DFT results

Formula, System, Method, Remark, Result
the fourth transition state in the aqueous cleavage of the Si-N bond of SiF3-N(SiH3)2 (a cluster model of silicon nitride) by HF with H3PO4, "3 further explicit waters, etchant at 1 mol/L, its parts already together, associative path; at this point: Si-N breaks", ωB97M-V/SMD//B3LYP-D4, -, IAO charge on the central Si atom 2.07 e; IAO charge on the leaving N -1.17 e
SiH(ads) on O-precovered Mo(110) with an O areal density of 10.7 × 10^14 cm⁻², lateral cell area: 1.12 nm², rev-vdW-DF2, this method missed its lab check on clean surfaces; the layer has a lower arrangement that the search missed, "reaction energy of formation from gaseous SiH4 and gaseous H2 -1.04 eV; change in adsorbate binding energy from the clean surface (positive = weakened, negative = strengthened) 0.46 eV"
a-InGaZnO (In:Ga:Zn = 5:1:3), "In atom (bonded to 6 O; 3.48 Å from the defect) at an O vacancy holding one H (charge -1; as H on metal; the missing O was bonded to 1 Ga and 2 Zn; nearest metals In at 1.6 Å, In at 1.8 Å, Zn at 1.9 Å, Zn at 3.5 Å and In at 3.6 Å)", r2SCAN meta-GGA, "not checked against measurements; a learned potential made the glass; it may ionize in a larger cell; metals trap two of the electrons, and in HSE06 such forms are almost never as stable as charge +1; without the cell's charged background, about 0.2 eV higher per unit of positive charge; with the core hole its sign may differ", initial-state ΔBE(In 1s) vs. the In mean in the defect-free film -0.14 eV; initial-state In 1s core-level shift (CLS) from the same atom's binding energy in the pristine structure -0.06 eV
extra Li atom in porous OSG (SiCOH) with CH3:Si = 2:3, "charge state 0, averaged over cells", r2SCAN meta-GGA, not checked against measurements; the glass is a bond-switching model, barrier for 10 Å migration out of its deepest site 0.44 eV
an extra Al atom in amorphous Zr61Ni39, "relaxed from the largest voids, mean over sites", RPBE on r²SCAN geometries, not checked against measurements; a learned potential made the glass, dissolution energy relative to bulk Al -0.51 eV
EtSH adsorbed on bare monoclinic HfO2(-111), "molecular adsorption, coverage 0.76 nm⁻²", ωB97M-V//r²SCAN+rVV10, "not checked against measurements; at best metastable, as a reacted form is lower in r2SCAN+rVV10", binding energy to the surface (negative if bound) -1.15 eV
Si(100)-(2×1) surface with every surface dimer terminated by one F per atom, "etch step (*Si)2(*SiF)Si• + Cl2(g) → (*Si)2(*SiF)SiCl + Cl(g) (the dangling bond taking Cl from Cl2), A = 1.18 nm² per surface cell", r²SCAN+rVV10, this method missed its lab check on barriers; no saddle was found; other bonds change too; semilocal DFT tends to lower or remove radicals' barriers; the barrier from the intact adsorbed state is unknown; the path was followed in a higher electronic state, overall activation barrier including product desorption (maximum energy increase from any state to a subsequent one) 1.90 eV
surface reaction MoO(NH2)(OH)(ads) + H(ads) → MoO(NH2)(ads) + H2O(ads) on Mo/N-terminated β-Mo2N(001), -, r²SCAN+rVV10//rev-vdW-DF2, "the same calculation in rev-vdW-DF2 missed its lab check; the saddle is only one stage's, and another may be higher; a much lower path may exist; DFT didn't follow the whole path", reaction barrier referenced to the separately adsorbed reactants 1.82 eV
aluminum(III) oxide, "primary Al recoil, corundum-type, 6-fold O coordination, 190-atom cell, T = 0 K, single 88.7 eV recoil event along [1 -0.1 -0.9 0.02], 42° from the vector to a bonded neighbor, aimed to pass 0.5 Å from the Al atom 2.8 Å ahead", HSE06 on r²SCAN geometries, not checked against measurements, maximum potential energy along the trajectory relative to the perfect crystal 60.96 eV
pristine C54 TiSi2(001), "surface Si atom (bonded to 3 Si and 4 Ti, and to O of the adsorbate; level with the adsorbate-free surface's top heavy atom) beside intact adsorbed EtCOOH, θ = 0.64 nm⁻²", r²SCAN ΔSCF on r²SCAN+rVV10 geometries, "its lab check passed, but had no case like this; the thin slab distorts; the surface is metastable, as it has a lower form; a bond of the surface opens", Fermi-referenced Si 2p3/2 XPS binding energy calibrated to a single measured peak 99.81 eV; Si 2p3/2 core-level shift with respect to the substrate line 0.84 eV; Si 2p3/2 BE shift from the substrate line (initial-state part only) 0.80 eV; screening component of the substrate-referenced silicon 2p3/2 binding-energy shift 0.04 eV
"adsorbed SiCl2N(C(CH3)(NCH3))(CH3) on δ-Ni2Si(100) (Ni termination, lattice parameters b < a < c)", -, r²SCAN+rVV10//rev-vdW-DF2, the same calculation in rev-vdW-DF2 missed its lab check, "ΔE_f (references: CH4(g), NH3(g), SiH4(g), HCl(g), H2(g)) 0.11 eV"
gaseous HfEt(NMe2)2, name: bis(dimethylamido)(ethyl)hafnium, r²SCAN-D4//ωB97X-D3(BJ), not checked against measurements; more diffuse functions might bind the anion more, adiabatic electron affinity EA_ad 0.14 eV; vertical detachment energy of the anion 0.16 eV